Computed values

Calculations on La2OSe2 [P21/c] (-0.8% biaxial strain in the (001) plane) with PBEsol yield a cell volume per atom of 23.6 Å³ per atom.

Calculations on B20 CoSi [P213] (+1.5% biaxial strain in the (111) plane) with PBEsol yield a lowest optical-branch frequency at the BZ center (negative for an imaginary mode) of 195.8 cm^-1.